Computed values

* KHgInBr6 (potassium mercury indium bromide) in No. 149: r²SCAN lowest optical phonon at the zone centre (negative if imaginary) 27.78 cm⁻¹, mean electronic relative permittivity 3.388, long-wavelength refractive index (mean over directions) 1.841
* ordered BeS0.2Te0.8 in No. 160: MACE-MPA-0 (machine-learned potential) lowest optical phonon at the zone centre (negative if imaginary) 44.79 cm⁻¹
* α-germanium(II) telluride, ε_[11-20] = +1%, uniaxial: r²SCAN lowest optical phonon at the zone centre (negative if imaginary) 98.83 cm⁻¹, mean lattice thermal conductivity at 300 K 3.252 W/(m K), lattice thermal conductivity across the c axis at 300 K 3.972 W/(m K), lattice thermal conductivity along the c axis at 300 K 1.813 W/(m K), mean lattice thermal conductivity at 300 K with a single isotope of each element 3.338 W/(m K) [expt.: unstrained GeTe (R3m): thermal conductivity = 5.9 W/(m K), thermal conductivity = 4.4 W/(m K)]
* AsSeBr in P21/m: HSE06+D3(BJ) lowest optical phonon at the zone centre (negative if imaginary) 46.84 cm⁻¹
* AuAgIn3Sn intermetallic in No. 25, pressurized to 1.5 GPa: PET-MAD-S 1.6 (machine-learned potential) lowest optical phonon at the zone centre (negative if imaginary) 39.85 cm⁻¹
* β-tungsten monoboride, ε_[010] = +1.2%, uniaxial: r²SCAN lowest optical phonon at the zone centre (negative if imaginary) 147.7 cm⁻¹
* K4SiGeSb4 in I222: LDA lowest optical phonon at the zone centre (negative if imaginary) 44.77 cm⁻¹
* SrN6 in Fddd: HSE06 lowest optical phonon at the zone centre (negative if imaginary) 64.91 cm⁻¹
* ZnGe2 in Fm-3m: PET-OMat-S (machine-learned potential) lowest optical phonon at the zone centre (negative if imaginary) 33.60 cm⁻¹
* Ga2NSb in No. 26, ε_[100] = +1.2%, uniaxial: r²SCAN lowest optical phonon at the zone centre (negative if imaginary) 45.09 cm⁻¹
* MgCu2In2S5 (magnesium copper indium sulfide) in No. 8, (010) in-plane biaxial strain of +4.5%: PET-OMAD-S+D3(BJ) (machine-learned potential) lowest optical phonon at the zone centre (negative if imaginary) 46.74 cm⁻¹
* ordered Ta0.5Nb2.5Ru in No. 139: r²SCAN lowest optical phonon at the zone centre (negative if imaginary) 122.5 cm⁻¹
* TlPSSe2 in Immm: HSE06 lowest optical phonon at the zone centre (negative if imaginary) 17.11 cm⁻¹
* Ba2Cu3S5 (barium copper sulfide) in No. 65, (001) in-plane biaxial strain of +2%: PBEsol lowest optical phonon at the zone centre (negative if imaginary) 36.69 cm⁻¹
* B19 VPt, ε_[001] = +4.5%, uniaxial: PET-OMAD-S (machine-learned potential) lowest optical phonon at the zone centre (negative if imaginary) 84.27 cm⁻¹
* In2BAs2Sb in No. 44: r²SCAN lowest optical phonon at the zone centre (negative if imaginary) 54.94 cm⁻¹, mean lattice thermal conductivity at 300 K 16.43 W/(m K), mean lattice thermal conductivity at 300 K with a single isotope of each element 16.56 W/(m K)